Simulation summary

- orthorhombic As10P2Ru4Th (space group Pmmm): r2SCAN meta-GGA density 7.94 g/cm³, energy above competing phases 18 meV/atom, cohesive energy 4.49 eV/atom
- rhombohedral CaGe2P2 (space group R-3m): r2SCAN+rVV10 density 4.02 g/cm³, cohesive energy 3.99 eV/atom, states at Fermi level 0.068 per eV per atom
- orthorhombic Ge3In3Li2 (space group Imm2): DFT (PBEsol) density 5.27 g/cm³, energy above competing phases 50 meV/atom, states at Fermi level 0.27 per eV per atom
- monoclinic BaMg2P4SrZn2 (space group P21/m): r2SCAN+rVV10 density 3.90 g/cm³, energy above competing phases 31 meV/atom, cohesive energy 3.51 eV/atom
- C15 HfMo2: r2SCAN meta-GGA density 11.42 g/cm³, energy above competing phases -112 meV/atom, states at Fermi level 0.48 per eV per atom [measured: HfMo2 (phase not stated): density = 11.5 g/cm³ (approximate)]
- orthorhombic LiPo4Te3 (space group Immm): r2SCAN+rVV10 density 7.64 g/cm³, energy above competing phases 64 meV/atom, cohesive energy 2.52 eV/atom, states at Fermi level 0.45 per eV per atom
- cubic BaCsHfNbO6 (space group F-43m): r2SCAN meta-GGA density 7.41 g/cm³, energy above competing phases 93 meV/atom, cohesive energy 6.36 eV/atom
- CdCN2 (space group P63/mmc): r2SCAN+D4 density 4.85 g/cm³, energy above competing phases -27 meV/atom
- Ba4Pt (space group R-3m): r2SCAN+rVV10 density 4.68 g/cm³, energy above competing phases 35 meV/atom, cohesive energy 3.40 eV/atom, states at Fermi level 0.69 per eV per atom
- Sn4O3F2 (space group R3): r2SCAN+rVV10 density 5.87 g/cm³, energy above competing phases 143 meV/atom, cohesive energy 4.34 eV/atom
- trigonal C6FeMg5O18 (space group P-3): r2SCAN meta-GGA density 3.18 g/cm³, energy above competing phases 4 meV/atom, cohesive energy 5.75 eV/atom
- orthorhombic CuDyO3 (space group Pnma): r2SCAN+U density 8.48 g/cm³, energy above competing phases 57 meV/atom